Computed values

Crystal & Symmetry & Case & Theory & Heat of solution of S [eV] & Heat of solution of S at saturation [eV] & Change of volume by one atom of S [Å³] \\
\hline
C$_7$V$_8$ & P4$_3$32, No. 212 & dilute solid solution of sulfur & r2SCAN & 1.34 & 2.77 & 9.6 \\